Computed values

Calculations on monolayer AlInSSe2 in the α-In2Se3 structure (bottom to top: Se-Al-S-In-Se) (polar structure (tetrahedral metal below), homogeneous reversal with the lattice fixed, starting from tetrahedral metal below and octahedral above, s is the all-atom path length) with r2SCAN+rVV10 (remark: not checked against measurements) yield a height of the middle anion above the metals' mean at s = 4.51 Å of -0.48 Å.